[DFT-r2SCAN] V_O near the a-HfO₂/a-InGa₃Zn₂O₈ interface, at a depth of 5.0 Å in amorphous InGa₃Zn₂O₈ from interface 1, with 2 Ga and 1 Zn nearest neighbors (remark: one site in one model; a metastable level in HSE06; the glass itself may hold the carrier; the same calculation in HSE06 missed its lab check): transition level above valence band of amorphous InGa3Zn2O8 (+1/0) = 1.58 eV
[DFT-HSE06] a Ga vacancy with added H near the interface of amorphous Al2O3 on amorphous InGa3Zn2O8, 2.2 Å into the amorphous InGa3Zn2O8 from interface 1 (remark: one site in one model; includes a wider rearrangement of the stack; this method missed its lab check): transition level above valence band of amorphous InGa3Zn2O8 (+2/+1) = 1.11 eV, transition level above valence band of amorphous InGa3Zn2O8 (+1/0) = 1.42 eV